## ordered Mg<sub>0.75</sub>Hg<sub>0.25</sub>Te (No. 215), (100) facet, half a layer of MgHg termination above 2 Te
r2SCAN+rVV10 results
mean surface energy: 0.54 J/m²
filled surface states above valence top: 0.47 eV
mean tensile surface stress averaged over directions: 0.0 N/m

## Ag2MgSiSe3S (Cm), (001) surface, ending in half a plane of Ag over 2 Se and, on the other side, ending in half a plane of Ag over Se
r2SCAN meta-GGA results
mean surface energy: 0.31 J/m²
mean tensile surface stress averaged over directions: -0.2 N/m

## Sc<sub>5</sub>Bi<sub>3</sub>S (No. 193), (0001) facet, ScS (out of Sc<sub>2</sub>S) termination above Sc<sub>3</sub>Bi<sub>3</sub> and, on the other side, Sc (out of Sc<sub>2</sub>S) termination above Sc<sub>3</sub>Bi<sub>3</sub>
r2SCAN meta-GGA results
mean surface energy: 0.83 J/m²
mean tensile surface stress averaged over directions: 0.9 N/m

## epsilon-tantalum nitride (No. 189), (11-20) facet, 2 N termination above N and, on the other side, 3 Ta termination above N
r2SCAN meta-GGA results
mean surface energy: 2.90 J/m²
mean tensile surface stress averaged over directions: 2.8 N/m

## La<sub>3</sub>Co<sub>2</sub>Al<sub>3</sub> (No. 12), (20-1) facet, La termination above Al and, on the other side, La termination above La and Al
r2SCAN meta-GGA results
mean surface energy: 1.02 J/m²
mean tensile surface stress averaged over directions: 1.0 N/m

## Ag3SiSe4 (I-42m), (110) surface, ending in Se over 2 Ag and, on the other side, ending in AgSiSe2 over Se
r2SCAN+rVV10 results
mean surface energy: 0.45 J/m²
mean tensile surface stress averaged over directions: 1.1 N/m

## YSc<sub>2</sub>Mg<sub>6</sub> (No. 191), (0001) facet, YSc<sub>2</sub> termination above 6 Mg and, on the other side, 6 Mg termination above YSc<sub>2</sub>
r2SCAN meta-GGA results
mean surface energy: 1.07 J/m²
mean tensile surface stress averaged over directions: 0.5 N/m

## A15 Nb<sub>3</sub>Rh, (100) facet, half a layer of Nb termination above Nb<sub>2</sub>Rh
r2SCAN meta-GGA results
mean surface energy: 2.68 J/m²
mean tensile surface stress averaged over directions: 2.9 N/m

## ordered HgTe<sub>0.25</sub>Se<sub>0.25</sub>S<sub>0.5</sub> (No. 121), (001) facet, half a layer of Hg termination above 2 S and, on the other side, half a layer of Hg termination above TeSe
r2SCAN+rVV10 results
mean surface energy: 0.25 J/m²
mean tensile surface stress averaged over directions: 0.2 N/m

## U4Tc7Ge6 (Im-3m), (100) surface, ending in Ge over U4Tc2 and, on the other side, ending in Tc5Ge4 over Ge
r2SCAN meta-GGA results
mean surface energy: 2.24 J/m²
mean tensile surface stress averaged over directions: 1.8 N/m

## NbBe<sub>12</sub> (No. 139), (101) facet, Be termination above 4 Be and, on the other side, Be termination above NbBe<sub>4</sub>
r2SCAN meta-GGA results
mean surface energy: 2.39 J/m²
mean tensile surface stress averaged over directions: 1.6 N/m

## Ag<sub>3</sub>VSe<sub>3</sub>S (No. 160), (10-11) facet, half a layer of Ag termination above Se and, on the other side, half a layer of Ag termination above 2 Se
r2SCAN+rVV10 results
mean surface energy: 0.41 J/m²
empty surface states below conduction bottom: 0.34 eV
mean tensile surface stress averaged over directions: 0.2 N/m

## CsMgCl<sub>3</sub>·6H<sub>2</sub>O (No. 15), (001) facet, half a layer of CsCl<sub>2</sub> termination above H, pattern: 2 of 2 that end so
r2SCAN meta-GGA results
mean surface energy: 0.21 J/m²
filled surface states above valence top: 0.78 eV
mean tensile surface stress averaged over directions: 0.3 N/m

## Ho6Co2Al (Immm), (011) surface, ending in Al over Ho and, on the other side, ending in Ho over Ho2Co
r2SCAN meta-GGA results
mean surface energy: 1.25 J/m²
mean tensile surface stress averaged over directions: 1.0 N/m

## InCu₄Tb (F4̄3m), (111) face, outermost layer In, subsurface Cu and, on the other side, outermost layer 3 Cu, subsurface Tb
r2SCAN meta-GGA results
mean surface energy: 1.62 J/m²
mean tensile surface stress averaged over directions: 1.2 N/m

## BaPd<sub>2</sub>SbP (No. 139), (101) facet, Pd termination above Ba and, on the other side, Ba termination above P
r2SCAN meta-GGA results
mean surface energy: 0.89 J/m²
mean tensile surface stress averaged over directions: 1.1 N/m

## ErAgPb (No. 189), (10-10) facet, ErAgPb termination above Ag and, on the other side, Ag termination above Pb
r2SCAN meta-GGA results
mean surface energy: 1.10 J/m²
mean tensile surface stress averaged over directions: 0.9 N/m

## Rh<sub>5</sub>Ge<sub>3</sub> (No. 55), (110) facet, Ge termination above Rh and, on the other side, 2 Rh termination above 2 Ge
r2SCAN meta-GGA results
mean surface energy: 1.68 J/m²
mean tensile surface stress averaged over directions: 3.5 N/m

## ScCo<sub>6</sub>Ge<sub>6</sub> (No. 189), (10-10) facet, 2 Ge termination above 2 Co and, on the other side, ScCo<sub>2</sub>Ge<sub>2</sub> termination above 2 Ge
r2SCAN meta-GGA results
mean surface energy: 1.63 J/m²
mean tensile surface stress averaged over directions: 0.6 N/m

## YbAg2 (I4/mmm), (101) surface, ending in half a plane of Ag over Yb and, on the other side, ending in half a plane of Ag over Ag
r2SCAN meta-GGA results
mean surface energy: 1.08 J/m²
mean tensile surface stress averaged over directions: 0.3 N/m

## CeYbSe<sub>3</sub> (No. 63), (001) facet, CeSe termination above Se and, on the other side, Se termination above Yb
r2SCAN+rVV10 results
mean surface energy: 0.85 J/m²
mean tensile surface stress averaged over directions: -0.8 N/m

## AlB2-type vanadium diboride, (0001) facet, V termination above 2 B and, on the other side, 2 B termination above V
r2SCAN meta-GGA results
mean surface energy: 3.49 J/m²
mean tensile surface stress averaged over directions: 2.7 N/m

## antiperovskite Sc<sub>3</sub>InC, (111) facet, C termination above Sc<sub>3</sub>In and, on the other side, Sc<sub>3</sub>In termination above C
r2SCAN meta-GGA results
mean surface energy: 2.22 J/m²
mean tensile surface stress averaged over directions: 0.0 N/m

## L12 TiRh<sub>3</sub>, (110) facet, TiRh termination above 2 Rh and, on the other side, 2 Rh termination above TiRh
r2SCAN meta-GGA results
mean surface energy: 2.53 J/m²
mean tensile surface stress averaged over directions: 1.8 N/m

## PdVS<sub>2</sub> (No. 187), (10-11) facet, Pd termination above S and, on the other side, V termination above S
r2SCAN meta-GGA results
mean surface energy: 1.11 J/m²
mean tensile surface stress averaged over directions: 1.1 N/m

## Pd9Te4 (P21/c), (010) surface, ending in 2 Pd over Pd and, on the other side, ending in Pd over Pd, Pd and Pd
r2SCAN meta-GGA results
mean surface energy: 0.74 J/m²
mean tensile surface stress averaged over directions: 0.8 N/m

## ZnGeAsP (Cc), (110) surface, ending in half a plane of As over Zn and, on the other side, ending in half a plane of As over Zn, As and Ge
r2SCAN meta-GGA results
mean surface energy: 0.87 J/m²
empty surface states below conduction bottom: 0.76 eV
mean tensile surface stress averaged over directions: 2.2 N/m

## Ti6Sn5 (P63/mmc), (10-10) surface, ending in Ti over Sn and, on the other side, ending in 2 Sn over 2 Ti
r2SCAN meta-GGA results
mean surface energy: 1.45 J/m²
mean tensile surface stress averaged over directions: 1.6 N/m

## niobium phosphide (No. 187), (10-11) facet, P termination above Nb and, on the other side, Nb termination above P
r2SCAN meta-GGA results
mean surface energy: 2.19 J/m²
mean tensile surface stress averaged over directions: 2.3 N/m

## Sc<sub>4</sub>Pt<sub>5</sub>In (No. 123), (101) facet, ScPt termination above PtIn and, on the other side, ScPt termination above ScPt, ScPt and PtIn
r2SCAN meta-GGA results
mean surface energy: 1.74 J/m²
mean tensile surface stress averaged over directions: 1.1 N/m

## MgZrPt<sub>2</sub> (No. 225), (111) facet, Mg termination above Pt and, on the other side, Pt termination above Zr
r2SCAN meta-GGA results
mean surface energy: 1.46 J/m²
mean tensile surface stress averaged over directions: 1.5 N/m

## YNb<sub>2</sub>Al<sub>4</sub> (No. 139), (110) facet, Al termination above 2 Nb and, on the other side, YAl<sub>2</sub> termination above Al
r2SCAN meta-GGA results
mean surface energy: 1.82 J/m²
mean tensile surface stress averaged over directions: 2.3 N/m